Calculations on (Al, P) co-doped anatase TiO2 (1 Al_Ti + 1 P_Ti in 8 f.u.) (relaxed to zero stress, lowest-energy configuration sampled, SG P1) with r²SCAN+rVV10 (remark: not checked against measurements) yield an average distance from Ti to its bonded neighbors of 1.922 Å, an effective coordination number of Ti of 5.3, an average distance from Al to its bonded neighbors of 1.881 Å, an effective coordination number of Al of 5.6, an average distance from P to its bonded neighbors of 1.547 Å and an effective coordination number of P of 4. With ωB97M-V//ωB97X-D3(BJ), we obtain for the gas-phase dissociative ionization e⁻ + RhMeF2 → RhF2⁺ + CH3 + 2 e⁻ (remark: not checked against measurements) a 0 K thermochemical limit for the reaction of 12.51 eV. With transition-state theory on rev-vdW-DF2//r²SCAN+rVV10, we obtain for the reaction Hf(NMe2)4 → Hf(NMe2)3* + NMe2* (Hf(NMe2)4 = tetrakis(dimethylamido)hafnium) at a full inhibitor layer of benzenethiol (bound by PhSH → C6H5* + S* + ½ H2; 2.0 per nm²) on clean tungsten (110) surface (supercell area 1.48 nm², p_gas = 10 Pa) (remark: not checked against measurements; the inhibitors move aside, over an unknown barrier; the product can fall back, so it assumes a further step that takes 1 s; with estimated vibrations) a log10 of the net turnover frequency in s⁻¹ at 150 °C, neglecting competing reactions of -13.6, a log10 of the net turnover frequency in s⁻¹ at 250 °C, neglecting competing reactions of -12.7 and a log10 of the net turnover frequency in s⁻¹ at 350 °C, neglecting competing reactions of -13.7. With transition-state theory on optB88-vdW//r²SCAN+rVV10, we obtain for the reaction N-H* + Ru(EtCp)2 → N-Ru(EtCp)* + EtCpH (Ru(EtCp)2 = bis(ethylcyclopentadienyl)ruthenium) at a full inhibitor layer of butanoic acid (bound by nPrCOOH + NH2* → C4H7O2* + NH3; 4.3 per nm²) on amorphous Si3N4 with 4.3 NH2 and 4.3 NH per nm² (1.16 nm² cell, gas at 10 Pa) (remark: not checked against measurements; from a constrained structure, not a true saddle; its edge-sharing tetrahedra may be unusually reactive; one patch of a glass that a learned potential made; the slab has a lower form; with estimated vibrations) an Arrhenius activation energy of the surface reaction starting from the adsorbed state at 250 °C of 6.15 eV, a log10[k(250 °C)/s⁻¹] for the adsorbed precursor state reacting of -46.3 and a lg of the reactive collision probability at the surface at 250 °C of -55.3. Calculations on the gas-phase reaction Ta(NEtMe)5 + H2S → Ta(NEtMe)4(SH) + HNEtMe with transition-state theory on ωB97M-V//PBE0-D3(BJ) (remark: not checked against measurements; the barrier from the reactants' complex may be much higher) yield a base-10 logarithm of the per-molecule reaction rate in s⁻¹ at 200 °C and p(co-reactant) = 100 Pa of -1.7, a base-10 logarithm of the per-molecule reaction rate in s⁻¹ at 300 °C and p(co-reactant) = 100 Pa of -1.1 and a base-10 logarithm of the per-molecule reaction rate in s⁻¹ at 400 °C and p(co-reactant) = 100 Pa of -0.7. Calculations on the deprotonation of aqueous C3H6NO2S⁻ to give C3H5NO2S²⁻ and H⁺ (ligand, in any protonation state: L-cysteinate) with ωB97M-V/SMD//B3LYP-D4 with 12 explicit outer waters plus a DLPNO-CCSD(T) correction found without them (remark: the method's mean absolute error on like measurements is 1.0 log units) yield a pKa (25 °C) of 10.9. Calculations on an isolated pair of neutral Ar and Hf atoms (lowest electronic state found, classical scattering by the repulsive part of the potential, Hf striking Ar at rest, by laboratory energy) with scalar-relativistic r²SCAN (remark: not checked against measurements) yield a nuclear stopping cross-section Sn(E) at E = 547 eV of 704 eV Å², a nuclear stopping cross-section Sn(E) at E = 1640 eV of 1270 eV Å², a nuclear stopping cross-section Sn(E) at E = 5468 eV of 2250 eV Å² and a nuclear stopping cross-section Sn(E) at E = 16404 eV of 3490 eV Å². With r²SCAN+rVV10, we obtain for the reaction SiMe3(NMe2) → SiMe3* + NMe2* (opening one of the surface's Si-O bonds; SiMe3(NMe2) = (dimethylamino)trimethylsilane) on α-cristobalite SiO2(101) surface with 4.9 OCH3 groups per nm² (1.63 nm² of surface per supercell) a dTS(Si–O) of the bond formed in the reaction of 1.75 Å, a dTS(N–Si) of the bond formed in the reaction of 1.79 Å, a dTS(Si–N) of the bond cleaved in the reaction of 2.43 Å, a dTS(O–Si) of the bond cleaved in the reaction of 2.70 Å and a lower bound for the imaginary normal-mode frequency of the first-order saddle point of 106 cm⁻¹. Calculations on an O atom (neighbours Ga at 1.82 Å (which has 4 O), Ga at 1.85 Å (4 O), In at 2.10 Å (4 O); 2.69 Å from the defect) at an O vacancy holding one H (charge 0; as H on metal; the missing O was bonded to 1 In and 2 Ga; nearest metals Ga at 1.8 Å, In at 2.1 Å, Ga at 2.7 Å, Ga at 3.5 Å and Ga at 3.6 Å) in a-In-Ga-O (cation ratio In:Ga = 1:5) with LAK on r²SCAN geometries (remark: a learned potential made the glass; it may ionize in a larger cell; this form is never the stable one in HSE06) yield a s-like net spin within the atom's PAW radius of 0.012 electrons and a l = 1 projected spin population in the atom's PAW augmentation sphere of 0.045 electrons. With TASK on r²SCAN+rVV10 geometries, we obtain for 2H-WSe2 (space group P63/mmc) with V replacing 3.12% of the W atoms (5.0×10²⁰ cm⁻³) (bulk layered host at its undoped r2SCAN+rVV10 lattice constants, regularly spaced neutral dopants, without spin-orbit effects) (remark: not checked against measurements) an Ω_cell × rms hole–dopant matrix element Mkk′ for k and k′ 0.95 Å⁻¹ apart at 0.27 eV from the band edge of 53 eV Å³. Calculations on the carbon-depositing step CCN* → CN* + C* on silicon-terminated TaSi2(10-12) with r²SCAN+rVV10//rev-vdW-DF2 (remark: the same calculation in rev-vdW-DF2 missed its lab check; the surface itself rearranges) yield an energy barrier for the surface reaction from the adsorbed initial state of 1.53 eV. Calculations on the wurtzite polymorph of ZnO (fully relaxed cell) with DFT (PBEsol) (remark: not checked against measurements) yield a piezoelectric coupling coefficient kt^2 of 6.9 %.